Task: estimate the r²SCAN+rVV10 result for a neutral Pt-on-Sb antisite in pyrite-type PtSb2 (Pa-3) (24-atom cell).
Answer: DOS within ~0.4 eV of E_F 0.223 states/eV per atom

Q: What does PBEsol give for Ge-site Ga (Ga_{Ge}) in ordered TiSi0.5Ge0.5 (P2/m) (at a (001) biaxial strain of +1.5% (ordered structure's axes), site fraction 1/6)?
A: The DOS within ~0.4 eV of E_F is 0.627 states/eV per atom.

Q: What does r2SCAN give for a neutral B vacancy (V_{B}) in hexagonal ReB2 (P63/mmc) (calculated in a cell of 54 atoms)?
A: The DOS within ~0.4 eV of E_F is 0.258 states/eV per atom.

Task: estimate the PBE result for Al-site Pb (Pb_{Al}) (site 3 of 3) in ordered Ga0.25Al0.75As (P2/m) (substituted fraction x = 1/12).
Answer: DOS within ~0.4 eV of E_F 0.361 states/eV per atom